First-principles data

## Sr2V2O5 [Pmmm]
HSE06 results
magnetization M: 0.3 Bohr magnetons per atom

## Fr₂CuCl₅ [P4/mmm, No. 123], +0.75% isotropic strain within the (001) plane
GGA-PBEsol results
remark: doubtful: the k-mesh, or the interpolation on it, may be too coarse
magnetization M: 0.1 Bohr magnetons per atom

## InMnGaBr₆ [P312, No. 149]
TASK results
magnetization M: 0.6 Bohr magnetons per atom

## MgMnSe2 [P-4m2]
HSE12 results
magnetization M: 1.2 Bohr magnetons per atom

## Co₃AgCu₄ [Pmm2, No. 25]
HSE06 results
magnetization M: 0.7 Bohr magnetons per atom

## SrPdFeP2 [F222]
r²SCAN results
magnetization M: 0.0 Bohr magnetons per atom

## VPd₃ [Fmmm, No. 69]
WC results
magnetization M: 0.0 Bohr magnetons per atom

## MnCo7 [Fm-3m], -0.5% biaxial strain in the (110) plane
GGA-PBEsol results
remark: doubtful
magnetization M: 1.6 Bohr magnetons per atom